Li7 Sn2 [Cmmm], structure optimized with r2SCAN, axes chosen so that b > a > c
functional: HSE06 + Boltzmann transport with a constant mean free path
remark: not checked against measurements
transverse ordinary magnetoresistance Δρ/ρ0 (three-axis mean, B × mean free path = 100 T·nm): 1.5 %
transverse ordinary magnetoresistance Δρ/ρ0 (three-axis mean, B × mean free path = 1000 T·nm): 54 %
longitudinal orbital MR (three-axis average, field × mean free path = 100 T nm): 0.56 %
longitudinal orbital MR (three-axis average, field × mean free path = 1000 T nm): 22 %

LaRu3Si2 [P6/mmm], r2SCAN structure
functional: LAK + Boltzmann transport with a constant mean free path
remark: not checked against measurements
transverse ordinary magnetoresistance Δρ/ρ0 (three-axis mean, B × mean free path = 100 T·nm): 0.90 %
transverse ordinary magnetoresistance Δρ/ρ0 (three-axis mean, B × mean free path = 1000 T·nm): 38 %
longitudinal orbital MR (three-axis average, field × mean free path = 100 T nm): 0.21 %
longitudinal orbital MR (three-axis average, field × mean free path = 1000 T nm): 7.7 %